| Crystal | Space group | Case | Method | Remark | Result |
|---|---|---|---|---|---|
| monoclinic GdNbO4 | C2/c | - | r2SCAN meta-GGA | - | volume 13 Å³/atom |
| triclinic Sr8Ca8Y7Ru8O45(BO3) | P1 | - | r2SCAN meta-GGA | - | shear modulus 67 GPa; Young's modulus 174 GPa |
| orthorhombic Ag2Co2Te5Se | Pmmn | - | a learned potential, on a structure that the potential relaxed and DFT didn't | - | volume by a learned potential, on a structure that it relaxed and DFT didn't 23.56 Å³ per atom; formation energy by a learned potential, on a structure that it relaxed and DFT didn't -0.131 eV per atom; energy above rivals by a learned potential, on a structure that it relaxed and DFT didn't 79 meV per atom |
| monoclinic La2InAlO6 | P21/c | interstitial H atom | r2SCAN meta-GGA | - | binding energy of one added H atom -3.03 eV; volume that one added H atom takes up 12.5 Å³; change of the cell's net moment with one H atom added 1 μB |
| HfZrGe2O8 | I-4 | - | DFT (PBEsol) | - | mean surface energy of the equilibrium shape 1.39 J/m²; share of the equilibrium shape on its main form of face 37 %; flatness of the equilibrium shape 1.25; elongation of the equilibrium shape 1; sphericity of the equilibrium shape 0.93; formation energy of a 5 nm particle -2.539 eV per atom |
| rhombohedral AgW13Te4Se22 | R3 | - | r2SCAN+rVV10 | - | formation energy -0.4 eV/atom |
| trigonal Mo2SbAs3Te4 | P3m1 | - | HSE06+D3 | - | density 7.46 g/cm³; energy above competing phases 131 meV/atom |
| tetragonal Er3O4I | P4/mmm | - | HSE06 hybrid DFT | 4f levels left out | calculated band gap 2.8 eV |
| rhombohedral InTi4N5(0001) | R-3m | - | r2SCAN meta-GGA | - | surface energy 0.5 J/m2 |
| K5LiIn2NHS5 | P1 | - | r2SCAN+rVV10 | - | hole self-trapping energy 0.78 eV; depth of the self-trapped hole's level 1.68 eV |
| monoclinic InTeS | P21/c | - | r2SCAN+rVV10 | - | volume 28 Å³/atom |
| hexagonal CsLuO2(0001) | P63/mmc | - | r2SCAN+rVV10 | - | semilocal ionisation energy 1.67 eV; semilocal electron affinity -1.30 eV |